Computed values

- ZrNbTiGe₂ (Cmmm, orthorhombic): MS1 (remark: doubtful: it includes the strain energy of another functional's geometry) alloy formation enthalpy from the P4/mbm parent compounds Zr₂TiGe₂ and Nb₂TiGe₂ 4.797 meV atom⁻¹
- Zr₃NbTi₂Ge₄ (Amm2, orthorhombic): WC (remark: doubtful: it includes the strain energy of another functional's geometry) alloy formation enthalpy from the P4/mbm parent compounds Zr₂TiGe₂ and Nb₂TiGe₂ 6.493 meV atom⁻¹